Formula & Space group & System & Functional & Remark & Result \\
\hline
ordered AgIn0.5Ga0.5Te2 & I-42m, No. 121 & (100) face, 15.7 Å film & r2SCAN+D3(BJ)-ATM & - & electron affinity 4.1 eV \\
ordered ZrNbFe2As1.5P0.5 & Pm, No. 6 & - & DFT-r2SCAN & - & energy of formation -0.6 eV per atom \\
Ba4Au3 & R-3m & - & DFT-HSE06 & - & density of states within about 0.2 eV of the Fermi level 0.665 states/eV per atom \\
WTi3Mo2C6 & C2/m, No. 12 & (100) face, 13.7 Å film & DFT-r2SCAN & - & density of states within about 0.2 eV of the Fermi level 0.374 states/eV per atom \\
BaYCuSe3 & P21/m, No. 11 & (010) face, 6.1 Å film & HISS & - & computed smallest direct gap 2.229 eV \\
CeSb & Fm-3m & (110) surface, 6.6 Å film & DFT-PBEsol & - & net moment 0.5 μB per atom \\
Pd13Ag3 & Amm2 & neutral Pd vacancy (site 4 of 7), 32-atom cell & AM05 & - & density of states within about 0.4 eV of the Fermi level 1.376 states/eV per atom \\
ordered MoOBr1.5Cl2.5 & P1, No. 1 & - & r2SCAN+rVV10 & - & mean distance from Cl to its nearest neighbour 2.301 Å \\
Co5Ni2 & - & (001) film, about 11 Å thick ({210} on the underlying cubic axes), with Fe for the outermost Co & DFT-PBEsol & - & work function 4.2 eV \\
Fe2CoNi9 & P4/mmm, No. 123 & aluminum substituting for cobalt, 1 in 4 & DFT-PBEsol & - & substitution energy -1.9 eV \\
ScTiIr & P-62m, No. 189 & (10-10) face, 3.8 Å film & DFT-PBEsol & - & work function 3.0 eV \\
TiMo2NbTe4Se4 & Pm & - & mBEEF & doubtful: it includes the strain energy of another functional's geometry & energy of mixing from TiMo2NbSe8 and TiMo2NbTe8 in the Pmm2 structure 3.249 meV/atom \\
Cs2CdPbO4 & P2/m & - & MACE-MPA-0 (machine-learned potential) & - & volume 19 Å³ per atom \\
ScAuIn & P63/mmc, No. 194 & (10-10) face, 16.5 Å film & r2SCAN+D3(BJ)-ATM & - & work function 3.1 eV \\
BaMg2FeH8 & P-3m1, No. 164 & (10-10) face, 3.9 Å film & DFT (LDA) & - & surface energy 0.6 J/m² \\
SnSi3CGe3 & Pmm2, No. 25 & - & DFT-PBEsol & - & density of states within about 0.4 eV of the Fermi level 0.201 states/eV per atom \\
Hf2MnPd9 & P4/mmm, No. 123 & - & PBEsol+DMFT & - & largest lasting moment of a d shell in the paramagnet 4.150 μB; largest instantaneous moment of a d shell 4.221 μB \\
MoMn2Co & Fm-3m, No. 225 & - & DFT-PBEsol & doubtful & lattice constant a 5.773 Å \\
Ti2VO5 & C2/c, No. 15 & - & DFT-HSE06 & - & computed widest gap near the Fermi level 0.376 eV; computed gap between filled and empty levels 0.376 eV; largest spin moment on one atom 2.117 μB \\
Pt3In7 & Im-3m, No. 229 & lithium substituting for indium (4-fold site), 1 in 28 & DFT-PBEsol & - & density of states within about 0.4 eV of the Fermi level 0.274 states/eV per atom \\
Ra2BiSb3O12 & C2 & - & PET-MAD-S 1.6 (machine-learned potential) & - & bulk modulus 81 GPa \\
CdI2-type silicon disulfide & - & niobium substituting for silicon, 11.1% Nb & MS1 & - & net spin moment of the cell 0.999 μB; largest spin moment on one atom 0.608 μB \\
Mg2GaGe & P21/m, No. 11 & - & PET-MAD-S 1.6 (machine-learned potential) & - & shear modulus (Hill average) 30.13 GPa; Young's modulus (Hill average) 76.57 GPa; Poisson's ratio (Hill average) 0.271; longitudinal speed of sound in a polycrystal 4.868 km/s; transverse speed of sound in a polycrystal 2.730 km/s; elastic Debye temperature 335.4 K \\
AgInGeS4 & I-4, No. 82 & chlorine substituting for sulfur, 1 in 20 & DFT-PBEsol & - & substitution energy 0.4 eV \\